(101) surface of α-cristobalite SiO2 with 4.9 Q³ silanols/nm², band of the symmetric C-H stretch of CH3 bonded to N (2 modes per cell) at the reacting site after the step O-H* + SiMe2(NMe2)2 → O-SiMe2(NMe2)* + HNMe2, lateral cell size 1.6 nm² | rev-vdW-DF2 (remark: not checked against measurements; the product may have lower forms) | out-of-plane IR intensity per cell 35 km/mol
otherwise H-covered Si(110), band of the wag of SiH2 bonded to two Si (one mode per cell) at the reacting site before the step Si2H5* → SiH* + SiH4(g) (at two bonded surface atoms (Si-Si2H5 and Si-H)), 1.3 nm² cell | rev-vdW-DF2 (remark: not checked against measurements) | out-of-plane IR intensity per cell 72 km/mol